According to HSE06 on r2SCAN geometries, an O atom (neighbours Zn at 2.01 Å (which has 3 O), Ga at 2.03 Å (3 O), In at 2.16 Å (5 O), In at 2.40 Å (6 O); 2.63 Å from the defect) at an O vacancy holding one H (charge -1; as H on metal; the missing O was bonded to 2 Ga and 1 Zn; nearest metals Zn at 1.7 Å, Ga at 1.7 Å, Ga at 2.9 Å, Ga at 3.5 Å and In at 3.8 Å) in low-density a-InGaZnO₄ model with ρ = 4.75 g·cm⁻³ (remark: such values missed their lab check; a learned potential made the glass; metals trap two of the electrons, and in HSE06 such forms are almost never as stable as charge +1) has a ¹⁷O quadrupolar coupling constant C_Q of 2.46 MHz and a η_Q of 0.16.